Calculated properties

DFT (r2SCAN) run on PrAsS in Pnma, No. 62 finished: αs (opaque sample) = 60 %, VLT (10 nm film) = 33 %, hyperbolic bandwidth = 0.00 eV, ⟨ε2^inter⟩ (800–2500 nm) = 12
r2SCAN+rVV10 run on Cs2AgInAt6 in Fm-3m finished: αs (opaque sample) = 81 %, VLT (10 nm film) = 81 %, ⟨ε2^inter⟩ (800–2500 nm) = 3.2
r2SCAN+rVV10 run on La₂MgSb₂ in P4/mbm, No. 127 finished: αs (opaque sample) = 54 %, VLT (10 nm film) = 30 %, hyperbolic bandwidth = 0.00 eV, ⟨ε2^inter⟩ (800–2500 nm) = 14
DFT (r2SCAN) run on HfMoC2 in R3m finished: αs (opaque sample) = 51 %, VLT (10 nm film) = 15 %, hyperbolic bandwidth = 0.00 eV, ⟨ε2^inter⟩ (800–2500 nm) = 7.1
DFT (r2SCAN) run on ThCuAsO in P4/nmm, No. 129 finished: αs (opaque sample) = 61 %, VLT (10 nm film) = 27 %, hyperbolic bandwidth = 0.00 eV, ⟨ε2^inter⟩ (800–2500 nm) = 3.5
DFT (r2SCAN) run on Li₂CeFeH₈ in P2/m, No. 10 finished: αs (opaque sample) = 82 %, VLT (10 nm film) = 81 %, hyperbolic bandwidth = 0.00 eV, ⟨ε2^inter⟩ (800–2500 nm) = 0.81
DFT (r2SCAN) run on HfPSe in Immm, No. 71 finished: αs (opaque sample) = 60 %, VLT (10 nm film) = 38 %, hyperbolic bandwidth = 0.00 eV, ⟨ε2^inter⟩ (800–2500 nm) = 11
r2SCAN+rVV10 run on gold(I) fluoride in Pnma, No. 62 finished: αs (opaque sample) = 67 %, VLT (10 nm film) = 51 %, hyperbolic bandwidth = 0.00 eV, ⟨ε2^inter⟩ (800–2500 nm) = 4.1